With PBE0-D3(BJ), we obtain for gaseous [ZnFCl]2 a R(Zn-F), central atom-ligand of 1.920 Å, a R(Zn-Cl), central atom-ligand of 2.076 Å, an IAO atomic charge at the Zn center of 1.47 e, a Bader charge of the central Zn atom of 1.30 e and a distance between the two central atoms of 2.918 Å.
Calculations on gaseous ZnFCl with PBE0-D3(BJ) yield a R(Zn-F), central atom-ligand of 1.726 Å, a R(Zn-Cl), central atom-ligand of 2.055 Å, an IAO atomic charge at the Zn center of 1.44 e and a Bader charge of the central Zn atom of 1.24 e.